| formula | functional | remark | result |
|---|---|---|---|
| one Ru atom adsorbed on two epitaxial Ru monolayers constrained to the in-plane lattice of their Ir(111) substrate | transition-state theory on PBEsol with r2SCAN+rVV10's prefactor | not checked against measurements; the added element's arrangement is assumed | k_hop per path along the easiest direction (T = 25 °C) 72 s⁻¹; k_hop per path along the easiest direction (T = 100 °C) 11000 s⁻¹; k_hop per path along the easiest direction (T = 250 °C) 3.2e+06 s⁻¹; k_hop per path along the easiest direction (T = 400 °C) 7.6e+07 s⁻¹ |
| single B adatom on the Cu(111) surface | transition-state theory on PBEsol with r2SCAN+rVV10's prefactor | the same calculation in r2SCAN+rVV10 missed its lab check on barriers; only a scale, as the barrier is under 3 kT | k_hop per path along the easiest direction (T = 25 °C) 8.1e+11 s⁻¹; k_hop per path along the easiest direction (T = 100 °C) 1.3e+12 s⁻¹; k_hop per path along the easiest direction (T = 250 °C) 2.2e+12 s⁻¹; k_hop per path along the easiest direction (T = 400 °C) 2.9e+12 s⁻¹ |
| a single Cu adatom on Ru(0001) with Pt in a quarter of its top layer | transition-state theory on r2SCAN+rVV10 | not checked against measurements; the program warned about an electronic state; the added element's arrangement is assumed | k_hop per path along the easiest direction (T = 25 °C) 1.1e+09 s⁻¹; k_hop per path along the easiest direction (T = 100 °C) 5e+09 s⁻¹; k_hop per path along the easiest direction (T = 250 °C) 2.7e+10 s⁻¹; k_hop per path along the easiest direction (T = 400 °C) 7e+10 s⁻¹ |
| a single Rh adatom on Rh(111) with Pt in a quarter of its top layer | transition-state theory on PBEsol | not checked against measurements; functionals disagree on its spin; the added element's arrangement is assumed | k_hop per path along the easiest direction (T = 25 °C) 3.4e+08 s⁻¹; k_hop per path along the easiest direction (T = 100 °C) 2e+09 s⁻¹; k_hop per path along the easiest direction (T = 250 °C) 1.4e+10 s⁻¹; k_hop per path along the easiest direction (T = 400 °C) 4.2e+10 s⁻¹ |
| single Co adatom on a single pseudomorphic layer of Nb on Ta(110) | transition-state theory on RPBE with r2SCAN+rVV10's prefactor | not checked against measurements; functionals disagree on its spin; the added element's arrangement is assumed | k_hop per path along the easiest direction (T = 25 °C) 140000 s⁻¹; k_hop per path along the easiest direction (T = 100 °C) 3.6e+06 s⁻¹; k_hop per path along the easiest direction (T = 250 °C) 1.5e+08 s⁻¹; k_hop per path along the easiest direction (T = 400 °C) 1.2e+09 s⁻¹ |
| single Mo adatom on W(110) with 0.25 ML Ni substituted into the top layer | transition-state theory on PBEsol with r2SCAN+rVV10's prefactor | not checked against measurements; the added element's arrangement is assumed | k_hop per path along the easiest direction (T = 25 °C) 1.1e-09 s⁻¹; k_hop per path along the easiest direction (T = 100 °C) 2.4e-05 s⁻¹; k_hop per path along the easiest direction (T = 250 °C) 1.9 s⁻¹; k_hop per path along the easiest direction (T = 400 °C) 1000 s⁻¹ |
| single Co adatom on Mo(110) with 0.25 ML W substituted into the top layer | transition-state theory on RPBE with r2SCAN+rVV10's prefactor | not checked against measurements; functionals disagree on its spin; the added element's arrangement is assumed | k_hop per path along the easiest direction (T = 25 °C) 1100 s⁻¹; k_hop per path along the easiest direction (T = 100 °C) 83000 s⁻¹; k_hop per path along the easiest direction (T = 250 °C) 1.2e+07 s⁻¹; k_hop per path along the easiest direction (T = 400 °C) 1.9e+08 s⁻¹ |
| a single Mo adatom on Co(0001) with Ge in a quarter of its top layer | transition-state theory on RPBE | not checked against measurements; functionals disagree on its spin; the added element's arrangement is assumed | k_hop per path along the easiest direction (T = 25 °C) 39000 s⁻¹; k_hop per path along the easiest direction (T = 100 °C) 1.4e+06 s⁻¹; k_hop per path along the easiest direction (T = 250 °C) 8.5e+07 s⁻¹; k_hop per path along the easiest direction (T = 400 °C) 8.3e+08 s⁻¹ |
| single Cu adatom on the Pt(111) surface | transition-state theory on RPBE with r2SCAN+rVV10's prefactor | the same calculation in r2SCAN+rVV10 missed its lab check on barriers | k_hop per path along the easiest direction (T = 25 °C) 4.2e+09 s⁻¹; k_hop per path along the easiest direction (T = 100 °C) 1.5e+10 s⁻¹; k_hop per path along the easiest direction (T = 250 °C) 6.6e+10 s⁻¹ |
| lone In adatom on H/Si(111) with every first-layer Si atom bearing one H | transition-state theory on rev-vdW-DF2 with r2SCAN+rVV10's prefactor | the same calculation in r2SCAN+rVV10 missed its lab check on barriers; a lower site between the capping atoms may have been missed; only a scale, as the barrier is under 3 kT | k_hop per path along the easiest direction (T = 25 °C) 4.4e+10 s⁻¹; k_hop per path along the easiest direction (T = 100 °C) 8e+10 s⁻¹; k_hop per path along the easiest direction (T = 250 °C) 1.6e+11 s⁻¹; k_hop per path along the easiest direction (T = 400 °C) 2.3e+11 s⁻¹ |
| a single Co adatom on Nb(110) | transition-state theory on PBEsol with r2SCAN+rVV10's prefactor | the same calculation in r2SCAN+rVV10 missed its lab check on barriers; functionals disagree on its spin | k_hop per path along the easiest direction (T = 25 °C) 55000 s⁻¹; k_hop per path along the easiest direction (T = 100 °C) 1.8e+06 s⁻¹; k_hop per path along the easiest direction (T = 250 °C) 9.4e+07 s⁻¹; k_hop per path along the easiest direction (T = 400 °C) 8.5e+08 s⁻¹ |
| a single F adatom on bare tetragonal W2N(001), of the β-Mo2N type | transition-state theory on rev-vdW-DF2 | the same calculation in r2SCAN+rVV10 missed its lab check on barriers; the surface is metastable, as it has a lower form | k_hop per path along the easiest direction (T = 25 °C) 110 s⁻¹; k_hop per path along the easiest direction (T = 100 °C) 15000 s⁻¹; k_hop per path along the easiest direction (T = 250 °C) 3.9e+06 s⁻¹; k_hop per path along the easiest direction (T = 400 °C) 8.7e+07 s⁻¹ |